When orthorhombic SrO2 (Immm) (ε_[100] = -1%, uniaxial) is calculated with DFT-LDA, the energy relative to the unstrained cell is 0.411 meV/atom and the uniaxial stress, positive in tension is -0.893 GPa. We ran MS-PBEl on rhombohedral CdMgSSe (R3m) (under biaxial strain of +0.75% in the (0001) plane) and found that its energy relative to the unstrained cell is 0.706 meV/atom and its mean in-plane stress, positive in tension is 0.681 GPa. When rhombohedral In3Al2AsSb4 (R3m) (under biaxial strain of -2% in the (10-10) plane) is calculated with r2SCAN meta-GGA, the energy relative to the unstrained cell is 7.922 meV/atom and the mean in-plane stress, positive in tension is -2.066 GPa. When rhombohedral ZnAl4Sb4S (R3m) (+2.25% shear deformation between [0001] and [1-100]) is calculated with r²SCAN+D3(BJ)-ATM, the energy relative to the unstrained cell is 1.187 meV/atom and the shear stress is 0.613 GPa. When InGa4P5 (R3m) (+1% uniaxial strain along [0001]) is calculated with DFT (PBEsol), the energy relative to the unstrained cell is 0.974 meV/atom and the uniaxial stress, positive in tension is 1.478 GPa. We ran MACE-MPA-0 (machine-learned potential) on tetragonal CaLaRu2Sn2 (P4mm) (under biaxial strain of +1.5% in the (001) plane) and found that its energy relative to the unstrained cell is 4.361 meV/atom and its mean in-plane stress, positive in tension is 1.855 GPa. We ran SOGGA on delafossite CuInO2 (R-3m) (+3.6% shear strain between [0001] and [1-100]) and found that its energy relative to the unstrained cell is 0.900 meV/atom and its shear stress is 0.581 GPa. When tetragonal SrC2 (I4/mmm) (+2.4% biaxial strain in the (110) plane, other dimensions held) is calculated with SevenNet-l3i5 (machine-learned potential), the energy relative to the unstrained cell is 9.590 meV/atom and the mean in-plane stress, positive in tension is 3.081 GPa. When rhombohedral Hg4Zn3Se2Te5 (R3m) (under biaxial strain of +2.4% in the (11-20) plane) is calculated with r2SCAN meta-GGA, the energy relative to the unstrained cell is 8.351 meV/atom and the mean in-plane stress, positive in tension is 1.802 GPa. When Ga2Al2BP5 (R3m) (+1.5% biaxial strain in the (10-10) plane) is calculated with PET-OMat-S+D3(BJ) (machine-learned potential), the energy relative to the unstrained cell is 5.021 meV/atom and the mean in-plane stress, positive in tension is 2.889 GPa. We ran DFT (PBEsol) on trigonal YScAlN3 (P3m1) (ε_[0001] = -2%, uniaxial) and found that its energy relative to the unstrained cell is 5.564 meV/atom and its uniaxial stress, positive in tension is -7.731 GPa. When tetragonal AgZn2GaSe4 (I-42m) (ε_[110] = +1.2%, uniaxial) is calculated with Hartree-Fock, the energy relative to the unstrained cell is 0.736 meV/atom and the uniaxial stress, positive in tension is 0.744 GPa. When rhombohedral Mg2ScTaO6 (R3) (under biaxial strain of +1.5% in the (0001) plane) is calculated with r2SCAN meta-GGA, the energy relative to the unstrained cell is 5.527 meV/atom and the mean in-plane stress, positive in tension is 5.295 GPa. When Mg2Cd3S4Se (R3m) (-0.75% biaxial strain in the (10-10) plane) is calculated with r2SCAN meta-GGA, the energy relative to the unstrained cell is 0.708 meV/atom and the mean in-plane stress, positive in tension is -0.608 GPa. When MgBi2O6 (P42/mnm) (+1% biaxial strain in the (001) plane, other dimensions held) is calculated with r²SCAN+SOC, the energy relative to the unstrained cell is 2.246 meV/atom and the mean in-plane stress, positive in tension is 2.760 GPa. When 3R-WS2 (R3m) (+4.5% biaxial strain in the (0001) plane) is calculated with PET-OMat-S+D3(BJ) (machine-learned potential), the energy relative to the unstrained cell is 56.05 meV/atom and the mean in-plane stress, positive in tension is 10.91 GPa. We ran r2SCAN meta-GGA on LiScNiSi (F-43m) (+1.2% biaxial strain in the (001) plane) and found that its energy relative to the unstrained cell is 2.606 meV/atom and its mean in-plane stress, positive in tension is 2.611 GPa. When monoclinic SrZrSi2O7 (C2) (under biaxial strain of +2% in the (001) plane) is calculated with rigid-ion Morse (force field), the energy relative to the unstrained cell is 6.422 meV/atom and the mean in-plane stress, positive in tension is 3.916 GPa. We ran r2SCAN meta-GGA on NiAs-type AlAs (under biaxial strain of -2.4% in the (0001) plane) (remark: doubtful) and found that its energy relative to the unstrained cell is 10.61 meV/atom. When orthorhombic TaMoAs2 (Imm2) (under biaxial strain of +2% in the (100) plane) is calculated with PET-OMAD-S (machine-learned potential), the energy relative to the unstrained cell is 9.632 meV/atom and the mean in-plane stress, positive in tension is 4.567 GPa. When triclinic Ca2V2O7 (P-1) (ε_[010] = -1.5%, uniaxial) is calculated with r2SCAN meta-GGA, the energy relative to the unstrained cell is 1.036 meV/atom and the uniaxial stress, positive in tension is -1.743 GPa. We ran BEEF-vdW on rhombohedral GaS (R-3m) (+0.75% shear deformation between [11-20] and [0001]) and found that its energy relative to the unstrained cell is 0.012 meV/atom and its shear stress is 0.073 GPa. When halite (NaCl) (under biaxial strain of +1.6% in the (110) plane) is calculated with DFT-LDA, the energy relative to the unstrained cell is 1.893 meV/atom and the mean in-plane stress, positive in tension is 0.903 GPa. We ran DFT (PBEsol) on InAlO3 (R3m) (+1.5% uniaxial strain along [11-20], other dimensions held) and found that its energy relative to the unstrained cell is 2.041 meV/atom and its uniaxial stress, positive in tension is 4.372 GPa.